{"compound": "H-adatom-decorated Ti_W in isolated 1L 2H-WS₂", "method": "hybrid DFT (HSE06)", "remark": "the same atoms are lower as another defect; such sites, shapes and spins missed their lab check", "distance from the Ti atom to its nearest neighbour, S (charge +1) [Å]": 2.38, "Bader charge of the Ti atom (charge +1) [e]": 1.68, "distance from the H atom to its nearest neighbour, S (charge +1) [Å]": 1.35, "height of the H atom above the sheet's outer atomic plane (charge +1) [Å]": 1.21, "Bader charge of the H atom (charge +1) [e]": 0.09, "net spin moment (charge 0) [μB]": 1}
{"compound": "wurtzite CdS", "space_group": "P6₃mc", "system": "Tiᵢ center", "method": "hybrid DFT (HSE06)", "remark": "this charge state isn't settled", "distance from the Ti atom to its nearest neighbour, S (charge +3) [Å]": 2.38, "distance from the Ti atom to its nearest neighbour, S (charge +2) [Å]": 2.69}